Computed values

monoclinic ZrO$_{2}$, H$_\text{i}$–La$_\text{Zr}$ center, charge -1, spin 1/2, about C1 symmetry, nucleus: H with 1 O at 0.98 Å and 2 Zr at 2.37 to 2.49 Å, part of the defect, 2.37 Å from the atom with the most spin; DD-PBE0 on HSE06 geometries (remark: this charge is never the stable one); ¹H Fermi contact coupling: 22.3 MHz; axial component b of the ¹H hyperfine tensor (with A∥ = a + 2b): 2.54 MHz; ∫(ρ↑ − ρ↓) dV over the atom's Voronoi cell: 0.018 electrons
cubic Y2O3 (Ia-3), N on O's site next to interstitial H, charge +1, spin 1/2, about C1 symmetry, nucleus: H with 1 N at 1.04 Å and 3 Y at 2.43 to 2.66 Å, part of the defect, 1.04 Å from the atom with the most spin; DD-PBE0 on HSE06 geometries (remark: this charge is never the stable one); ¹H Fermi contact coupling: -46.2 MHz; axial component b of the ¹H hyperfine tensor (with A∥ = a + 2b): 25.0 MHz; ∫(ρ↑ − ρ↓) dV over the atom's Voronoi cell: 0.047 electrons